## Ag5 Lu1 (C2/m)
HSE06 results
remark: without LO-TO splitting
highest phonon wavenumber at q = 0 (without LO–TO splitting): 140 cm^-1

## Ag8 Zr1 (I4/mmm)
SevenNet-l3i5 (machine-learned potential) results
remark: without LO-TO splitting
highest phonon wavenumber at q = 0 (without LO–TO splitting): 142 cm^-1

## In5BAs4Sb2 (P3m1)
PET-OMAD-S (machine-learned potential) results
volume per atom: 27.8 A^3/atom

## C₁₂H₄F₄Cl₂O₂ (P1̄)
HISS results
computed direct gap E_g,dir: 2.966 eV

## Ge2 K2 Pb1 Te4 (C2/m)
SevenNet-0 (machine-learned potential) results
E_f: -0.53 eV/atom

## As1 Sn2 Ta6 (P6̄2m)
HSE06 results
electronic DOS in a window of about ±0.2 eV centered on the Fermi energy: 0.650 states/eV per atom

## Pb4 S13 Sb6 (P1)
HSE06 results
conduction-band effective mass: 0.35 m₀

## Sc2Te3 (Fddd), +1.5% biaxial strain in the (100) plane, other dimensions held
vdW-DF2 results
E_strain: 3.268 meV per atom
mean in-plane stress σ_∥ (positive = tensile): 1.123 GPa

## Ga2 Pd4 Sc1 Zn1 (P4/mmm), P4/mmm site ordering, fraction of unlike pairs = 67%
PBEsol results
electronic DOS in a window of about ±0.4 eV centered on the Fermi energy: 0.415 states/eV per atom
relative energy taking the P4/mmm atomic ordering with 100% unlike-species pairs as zero: 2.628 meV per atom

## C1 Te2 (Pbcn)
LDA results
direction-averaged hole mass m_h (harmonic mean): 0.458 m₀

## Cr1 Ga1 Se3 (P2₁/m), ferromagnetic
rev-vdW-DF2 results
conduction-band effective mass: 0.52 m₀

## Co2 Ni3 Pt1 (P3m1)
MACE-MPA-0 (machine-learned potential) results
E_f: 0.05 eV/atom